| crystal | space group | functional | result |
|---|---|---|---|
| strontium vanadium hydride (Sr2VH6) | Fm-3m, #225 | DFT (r2SCAN) | number of electrons in occupied 3d states per V atom 4.0; centroid of the occupied V 3d PDOS (E_VBM = 0) -0.81 eV; number of electrons in occupied 1s states per H atom 1.5; centroid of the occupied H 1s PDOS (E_VBM = 0) -3.05 eV |
| Ni3Cu | R-3m | DFT (r2SCAN) | principal EFG component V_zz at the Ni site -1.13 ×10²¹ V/m²; asymmetry parameter of the electric field gradient at Ni 0.25; size of the Ni NMR quadrupolar coupling C_Q 4.43 MHz; highest nuclear quadrupole resonance frequency of nickel 2.24 MHz; principal EFG component V_zz at the Cu site -0.17 ×10²¹ V/m²; asymmetry parameter of the electric field gradient at Cu 0.00 |